DFT results

formula  case  method  remark  result
gas-phase reaction ZnH(NHtBu) → Zn + tBuNH2  -  ωB97M-V//PBE0-D3(BJ)  not checked against measurements  ΔH_rxn at 298 K 1.5 kJ mol⁻¹; reaction free energy at 298 K and 1 bar -30 kJ mol⁻¹; reaction free energy at 500 K and 1 bar -53 kJ mol⁻¹; reaction free energy at 700 K and 1 bar -75 kJ mol⁻¹
exchange reaction RhH(CO)4(g) + AlCl3(g) → RhCl(CO)4(g) + AlHCl2(g)  -  PW6B95-D3(BJ)//ωB97X-D3(BJ)  not checked against measurements  Δ_rH(298 K) 136.1 kJ mol⁻¹
gas-phase reaction AlH2(Me-amd) → AlH(Me-amd) + H  Me-amd: N,N'-dimethylacetamidinate  ωB97M(2)//PBE0-D3(BJ)  not checked against measurements  Δ_rH(298 K) 368.0 kJ mol⁻¹
gas-phase reaction PH2(OEt) → PH3 + MeCHO  -  CCSD(T)//PBE0-D3(BJ)  not checked against measurements  ΔH_rxn at 298 K 58.8 kJ mol⁻¹
the gas-phase protolysis Pt(CH3)3Cp + CH3OH → Pt(CH3O)(CH3)2Cp + CH4  -  PBE0-D3(BJ)//ωB97X-D3(BJ)  the same calculation in ωB97M-V missed its lab check on transition metals' reaction enthalpies  Δ_rH(298 K) 26.6 kJ mol⁻¹
the gas-phase reaction MoH2Cp2 → MoHCp2 + H  -  rev-vdW-DF2//PBE0-D3(BJ)  not checked against measurements  Δ_rH(298 K) 294.7 kJ mol⁻¹
the gas-phase reaction BH2OH → BH2O + H  -  RPBE//PBE0-D3(BJ)  not checked against measurements  Δ_rH(298 K) 371.9 kJ mol⁻¹
gas-phase reaction MoCl5 + Si(OCH3)(OSiH3)3 → Mo(CH3O)Cl4 + SiCl(OSiH3)3  second reactant: a molecular model of a methoxy group; surface modeled: silica  CCSD(T)//ωB97X-D3(BJ)  not checked against measurements  Δ_rH(298 K) -23.4 kJ mol⁻¹
gas-phase reaction SiH3Cl + H2O → SiH2Cl(OH) + H2  -  ωB97M(2)//PBE0-D3(BJ)  -  ΔH_rxn at 298 K -89.1 kJ mol⁻¹
exchange reaction YCl3(g) + BH3(g) → YHCl2(g) + BH2Cl(g)  -  CCSD(T)//ωB97X-D3(BJ)  not checked against measurements  Δ_rH(298 K) 136.4 kJ mol⁻¹
gas-phase reaction Hf(CH3O)(MeCp)2(CH3) + B(OH)(OSiH3)2 → Hf(OB(OSiH3)2)(CH3O)(MeCp)(CH3) + MeCpH  second reactant: a molecular model of boron's hydroxyl; surface modeled: silica; MeCpH: 1-methylcyclopentadiene  ωB97M-V//ωB97X-D3(BJ)  not checked against measurements  Δ_rH(298 K) -13.4 kJ mol⁻¹; ΔG of reaction at 100 °C and 1 bar -17.6 kJ mol⁻¹; ΔG of reaction at 200 °C and 1 bar -17.9 kJ mol⁻¹; ΔG of reaction at 300 °C and 1 bar -18.0 kJ mol⁻¹; ΔG of reaction at 400 °C and 1 bar -18.0 kJ mol⁻¹
gas-phase silyl group transfer between Zn(CH3)2 and SiH4 producing Zn(SiH3)(CH3) and CH4  -  PBE0-D3(BJ)//ωB97X-D3(BJ)  not checked against measurements  Δ_rH(298 K) -44.3 kJ mol⁻¹
gas-phase reaction Al(C2H5)2(dmap) → Al(C2H5)2 + dmap  dmap: 1-dimethylamino-2-propoxide  ωB97M-V//PBE0-D3(BJ)  not checked against measurements  Δ_rH(298 K) 586.3 kJ mol⁻¹
gas-phase oxidative addition Rh(EtCp)(CO) + H2 → RhH2(EtCp)(CO)  -  PW6B95-D3(BJ)//ωB97X-D3(BJ)  the same calculation in ωB97M-V missed its lab check on transition metals' reaction enthalpies  Δ_rH(298 K) -138.3 kJ mol⁻¹
gas-phase reaction Al(CH3CH(CH3)O)(C2H5)2 → Al(CH3CH(CH3)O)(C2H5)(CH2) + CH3  -  r2SCAN-D4//PBE0-D3(BJ)  not checked against measurements  Δ_rH(298 K) 311.0 kJ mol⁻¹
exchange reaction RuCl2(CO)3(g) + AlH3(g) → RuHCl(CO)3(g) + AlH2Cl(g)  -  ωB97M-V//ωB97X-D3(BJ)  not checked against measurements  Δ_rH(298 K) -153.7 kJ mol⁻¹; ΔG of reaction at 100 °C and 1 bar -161.1 kJ mol⁻¹; ΔG of reaction at 200 °C and 1 bar -163.1 kJ mol⁻¹; ΔG of reaction at 300 °C and 1 bar -165.2 kJ mol⁻¹; ΔG of reaction at 400 °C and 1 bar -167.2 kJ mol⁻¹
gas-phase reaction BHBr2 → BHBr + Br  -  RPBE//PBE0-D3(BJ)  not checked against measurements  Δ_rH(298 K) 400.5 kJ mol⁻¹
gas-phase silylation Ir(acac)(CO)2 + SiHCl3 → Ir(SiCl3)(CO)2 + Hacac  Hacac: acetylacetone (enol), acac: acetylacetonate  r2SCAN-D4//ωB97X-D3(BJ)  not checked against measurements  Δ_rH(298 K) 114.8 kJ mol⁻¹
bimolecular gas-phase addition step SiH2Cl2 + WOF4 → W(SiH2ClO)ClF4  -  r2SCAN-D4//ωB97X-D3(BJ)  not checked against measurements  Δ_rH(298 K) -44.5 kJ mol⁻¹
gas-phase reaction Co(EtCp)2 + HF → Co(EtCp)F + EtCpH  -  ωB97M(2)//PBE0-D3(BJ)  not checked against measurements; far from the other functionals; a ground state's spin is unsure  ΔH_rxn at 298 K 201.2 kJ mol⁻¹
gas-phase protolysis Cu(hfac)(vtms) + HCl → Cu(vtms)Cl + Hhfac  Hhfac: hexafluoroacetylacetone (enol), hfac: hexafluoroacetylacetonate, vtms: vinyltrimethylsilane, SiC5H12  r2SCAN-D4//ωB97X-D3(BJ)  the same calculation in ωB97M-V missed its lab check on transition metals' reaction enthalpies  Δ_rH(298 K) 30.1 kJ mol⁻¹
insertion channel of the gas-phase SiCl2 + Al(CH3)2Cl reaction leading to Al(SiCl3)(CH3)2  -  CCSD(T)//ωB97X-D3(BJ)  -  Δ_rH(298 K) -71.4 kJ mol⁻¹
the gas-phase reaction CH2C(NH2)NH2 → CH2CNH + NH3  -  RPBE//PBE0-D3(BJ)  not checked against measurements  Δ_rH(298 K) 61.6 kJ mol⁻¹
gas-phase reaction Zn(C2H5)(hfac) → Zn + CH3CH2OC(CF3)CHC(CF3)O  hfac: hexafluoroacetylacetonate  ωB97M(2)//PBE0-D3(BJ)  not checked against measurements  Δ_rH(298 K) 192.0 kJ mol⁻¹